Calculated properties

Calculations on the reaction SiN(C(CH3)(NCH3))(CH3)* → Me-amd* + Si* on Ru(0001) (Me-amd: N,N'-dimethylacetamidinate) with rev-vdW-DF2 (remark: not checked against measurements) yield a reaction energy relative to isolated adsorbed species, without coadsorbate interactions of -0.19 eV.

With optB88-vdW//r²SCAN+rVV10, we obtain for the reaction [C3H5O]* + MoCl5 → Cl* + [C3H5O]MoCl4* at a full inhibitor layer of acetone (bound by acetone → C3H5O* + ½ H2; 4.6 per nm²) on bare Mo(110) slab (1.54 nm² periodic slab model) (remark: not checked against measurements) a ΔE, separated reactants → adsorbed products of -1.58 eV.

With rev-vdW-DF2 on r²SCAN+rVV10 geometries, we obtain for the reaction Al-O + HCl → Al-Cl + H-O of one molecule with one Al-O bond in a-Al2O3 (typical-bond average, N = 3) (remark: the same calculation in r2SCAN+rVV10 missed its lab check on reaction energies; a learned potential made the glass; the search is unsure in glasses with a metal; many such bonds gave no path; at some sites the attacked bond doesn't fully break) a reaction energy relative to the gas-phase molecule and the pristine glass (negative = exothermic) of 2.88 eV.

With rev-vdW-DF2//r²SCAN+rVV10, we obtain for the reaction butanal → C4H8O* (in which its C bonds to the surface's O) on hydroxylated monoclinic ZrO2(-111), with 4.5 bridging OH per nm² (1.33 nm² cell) (remark: not checked against measurements) a ΔE, separated reactants → adsorbed products of -1.22 eV.

Calculations on the reaction O-H* + Hf(NMe2)4 → O-Hf(NMe2)3* + HNMe2 (Hf(NMe2)4 = tetrakis(dimethylamido)hafnium) at a full inhibitor layer of 1,3-diisopropylimidazol-2-ylidene (bound by IiPr + H* → C9H17N2*; 0.7 per nm²) on a-SiO2 with a surface OH coverage of 4.1 per nm² (1.45 nm² periodic slab model) with HSE06-D3(BJ)//r²SCAN+rVV10 (remark: not checked against measurements; one patch of a glass that a learned potential made; the slab has a lower form) yield a ΔE, separated reactants → adsorbed products of -2.26 eV and a reaction energy from the separated reactants to the separated products of -1.67 eV.

With optB88-vdW//rev-vdW-DF2, we obtain for the decomposition of Al(CH3CH(CH2)CH3)2Br* to Al(CH3CH(CH2)CH3)Br* and CH3CH(CH2)CH3* on the Al/Sc-terminated (111) surface of Al3Sc (remark: this method puts whole depositions too far uphill) a reaction energy relative to isolated adsorbed species, without coadsorbate interactions of 0.02 eV.

Calculations on the reaction Pt(CO)2* → Pt(CO)* + CO* on Si-terminated PtSi(011) (axes b < a < c) with r²SCAN+rVV10//rev-vdW-DF2 (remark: this method puts whole depositions too far uphill) yield a reaction energy relative to isolated adsorbed species, without coadsorbate interactions of 0.28 eV.

With rev-vdW-DF2//r²SCAN+rVV10, we obtain for the reaction O-H* + HfCpCl3 → O-HfCl3* + CpH (HfCpCl3 = trichloro(cyclopentadienyl)hafnium) at a full inhibitor layer of bis(dimethylamino)dimethylsilane (bound by SiMe2(NMe2)2 + H* → SiC4H12N* + C2H7N; 1.7 per nm²), less one molecule per cell, on amorphous HfO2 with 6.7 OH per nm² (1.19 nm² cell) (remark: not checked against measurements; includes a rearrangement of the surface; one patch of a glass that a learned potential made; other bonds change too) a ΔE, separated reactants → adsorbed products of -1.20 eV.